[HSE06 hybrid DFT] B2 CoGa (Pm-3m), +2.4% uniaxial strain along [001]: average DOS within approximately ±0.2 eV of the Fermi level = 0.319 states/eV per atom, Fermi-surface average of v_F = 3.358 10⁵ m/s
[MGGAC] Ag3SCl2 (Immm, #71): average DOS within approximately ±0.2 eV of the Fermi level = 0.369 states/eV per atom
[LAK] CdSnBi2 (P4/mmm, #123): average DOS within approximately ±0.2 eV of the Fermi level = 0.489 states/eV per atom, Fermi-surface average of v_F = 8.315 10⁵ m/s
[r2SCAN meta-GGA] CoNi (P4/nmm, #129): average DOS within approximately ±0.2 eV of the Fermi level = 0.873 states/eV per atom, Fermi-surface average of v_F = 3.477 10⁵ m/s, spin polarization near the Fermi level = -66.86 %, highest spin moment of any atom = 1.941 Bohr magnetons, orbital part of the moment on the most strongly magnetic element = 0.079 Bohr magnetons; vs experiment: CoNi (Fm-3m): ordered moment = 1.8 μB (for Co, neutron diffraction)
[revTPSS] Co2Al3 (I4/mmm, #139): average DOS within approximately ±0.2 eV of the Fermi level = 0.279 states/eV per atom, spin polarization near the Fermi level = 61.37 %, highest spin moment of any atom = 0.611 Bohr magnetons
[rev-vdW-DF2] PtVMoS6 (Cm): average DOS within approximately ±0.2 eV of the Fermi level = 0.333 states/eV per atom
[DFT-LDA] YLuTi2O6 (P-3m1, #164): average DOS within approximately ±0.2 eV of the Fermi level = 0.601 states/eV per atom, highest spin moment of any atom = 0.000 Bohr magnetons
[DFT (PBEsol)] Co3Ni (I4/mmm, #139), +2% [110] uniaxial strain: average DOS within approximately ±0.2 eV of the Fermi level = 1.007 states/eV per atom, spin polarization near the Fermi level = -71.08 %, highest spin moment of any atom = 1.701 Bohr magnetons, elastic strain energy = 3.760 meV atom⁻¹, uniaxial stress (tension positive) = 5.910 GPa